Calculated properties

crystal	space group	case	theory	remark	result
cubic Mo	Im-3m, #229	O interstitial at the 1/2⟨111⟩ screw dislocation, slip vector 1/2⟨111⟩, line sense along ⟨111⟩, one defect per 8.1 Å of dislocation length	DFT-PBEsol	-	distance between O and its closest neighboring atom in the bulk 1.93 Å; q_Löwdin(O), bulk -0.56 e
cubic Ta	Im-3m, #229	O interstitial at the 1/2⟨111⟩ screw dislocation, slip vector 1/2⟨111⟩, line sense along ⟨111⟩, one defect per 8.5 Å of dislocation length	DFT-PBEsol	-	distance between O and its closest neighboring atom in the bulk 2.02 Å; q_Löwdin(O), bulk -0.49 e
cubic Si	Fd-3m, #227	oxygen interstitial at the Lomer edge dislocation, Burgers vector 1/2⟨110⟩, line along ⟨110⟩, glide plane (001), core structure: 5/7 ring, one defect per 15.4 Å of line	DFT-r2SCAN	the crystal between the cell's cores is strongly sheared	d_min(O–X) in bulk, X = any neighboring atom, charge state 0 1.61 Å; Löwdin partial charge of O in the bulk for the 0 charge state -0.81 e; relaxation volume in the bulk, charge state 0 12.3 Å3
hexagonal GaN	P63mc, #186	substitutional O on the N site at a pure-screw threading dislocation (b = c), b = [0001], u = [0001], lowest-energy core of those found, linear defect density 1/(10.4 Å)	DFT-r2SCAN	-	d_min(O–X) in bulk, X = any neighboring atom, charge state +1 2.03 Å; Löwdin partial charge of O in the bulk for the +1 charge state -0.66 e